Simulation summary

Formula & System & Method & Remark & Result \\
\hline
Al(N(CH₃)₂)(acac)* → Al(acac)* + N(CH₃)₂* on the Al/Ru-terminated RuAl(110) surface & acac: acetylacetonate & harmonic transition-state theory on rev-vdW-DF2 & this method missed its lab check on barriers & log10 of the forward rate constant in s⁻¹ (200 °C) 3.8; log10 of the forward rate constant in s⁻¹ (300 °C) 5.2; log10 of the forward rate constant in s⁻¹ (400 °C) 6.3; log10 of the backward rate constant in s⁻¹ (300 °C, per site at unit coverages) 9.6 \\
reaction Hdmap* → dmap* + H* on Al-terminated Ni2Al3(10-11) & Hdmap: 1-dimethylamino-2-propanol, dmap: 1-dimethylamino-2-propoxide & harmonic transition-state theory on r2SCAN+rVV10//rev-vdW-DF2 & the same calculation in rev-vdW-DF2 missed its lab check on barriers & log10 of the forward rate constant in s⁻¹ (200 °C) 11.4; log10 of the forward rate constant in s⁻¹ (300 °C) 11.7; log10 of the forward rate constant in s⁻¹ (400 °C) 11.9; log10 of the backward rate constant in s⁻¹ (300 °C, per site at unit coverages) -4.6; log10 of the reaction probability per collision from the gas (300 °C) 0.0 \\
the reaction CO* → C* + O* on Rh(211) precovered with 9.4 CO per nm² & 1.07 nm² cell & harmonic transition-state theory on RPBE//rev-vdW-DF2 & the barrier may be too high, as the path starts above the reactants' lowest state & log10 of the forward rate constant in s⁻¹ (200 °C) -16.9; log10 of the forward rate constant in s⁻¹ (300 °C) -11.8; log10 of the forward rate constant in s⁻¹ (400 °C) -8.1; log10 of the backward rate constant in s⁻¹ (300 °C, per site at unit coverages) -0.1; log10 of the reaction probability per collision from the gas (300 °C, if the layer doesn't block it) -21.9 \\
reaction Mo(CH2CHCH2)Cp(CO)2* → Mo(CH2CHCH)Cp(CO)2* + H* on Mo(110) precovered with 4.6 O per nm² & 1.75 nm² of surface per periodic cell & harmonic transition-state theory on rev-vdW-DF2 & this method missed its lab check on clean surfaces' barriers; may be too fast, as any rise to the separated fragments isn't counted & log10 of the forward rate constant in s⁻¹ (200 °C) 9.4; log10 of the forward rate constant in s⁻¹ (300 °C) 10.1; log10 of the forward rate constant in s⁻¹ (400 °C) 10.6 \\
reaction Ir(C2H4)2(Cp)* → Ir(C2H4)(Cp)* + C2H4* on Ir(211) precovered with 7.7 NH per nm² & 1.82 nm² of surface per periodic cell & harmonic transition-state theory on rev-vdW-DF2 & this method missed its lab check on clean surfaces' barriers; an adsorbate's ring lies on the surface, and has nearly left its metal; the barrier may be too high, as the path starts above the reactants' lowest state; DFT didn't follow the whole path; may be too fast, as any rise to the separated fragments isn't counted & log10 of the forward rate constant in s⁻¹ (200 °C) 8.0; log10 of the forward rate constant in s⁻¹ (300 °C) 8.9; log10 of the forward rate constant in s⁻¹ (400 °C) 9.5 \\
surface reaction SiI₂OH* → SiI₂* + OH* on tetragonal MoSi₂(110) (Mo/Si termination) & - & harmonic transition-state theory on optB88-vdW//rev-vdW-DF2 & the same calculation in rev-vdW-DF2 missed its lab check on barriers & log10 of the forward rate constant in s⁻¹ (200 °C) 0.7; log10 of the forward rate constant in s⁻¹ (300 °C) 2.7; log10 of the forward rate constant in s⁻¹ (400 °C) 4.0; log10 of the backward rate constant in s⁻¹ (300 °C, per site at unit coverages) 8.1 \\
dissociation of adsorbed CHCC into CCC* and H* on Si-terminated Mo₅Si₃(110) & - & harmonic transition-state theory on optB88-vdW//rev-vdW-DF2 & the same calculation in rev-vdW-DF2 missed its lab check on barriers & log10 of the forward rate constant in s⁻¹ (200 °C) 2.3; log10 of the forward rate constant in s⁻¹ (300 °C) 4.2; log10 of the forward rate constant in s⁻¹ (400 °C) 5.5; log10 of the backward rate constant in s⁻¹ (300 °C, per site at unit coverages) 2.9 \\
reaction Cu(hfac)* → Cu* + hfac* on Al/Cu-terminated θ-CuAl2(101) & hfac: hexafluoroacetylacetonate & harmonic transition-state theory on r2SCAN+rVV10//rev-vdW-DF2 & the same calculation in rev-vdW-DF2 missed its lab check on barriers; the saddle has no imaginary mode on a rigid slab; the surface itself rearranges; the barrier may be far too high, as the path may not begin at the reactant's lowest pose & log10 of the forward rate constant in s⁻¹ (200 °C) 4.1; log10 of the forward rate constant in s⁻¹ (300 °C) 5.8; log10 of the forward rate constant in s⁻¹ (400 °C) 6.9 \\